{"formula": "FeB-type HfSi", "sg": "Pnma", "xc": "PBEsol + Boltzmann transport", "remark": "the same calculation in r2SCAN missed its lab check", "ρ_ph along the a axis at 373 K [μΩ cm]": 23.5, "electron-phonon resistivity at 373 K along [010] [μΩ cm]": 22.6, "ρ_c(373 K), phonon-limited [μΩ cm]": 22.6, "directionally averaged electron-phonon resistivity at 373 K [μΩ cm]": 22.9}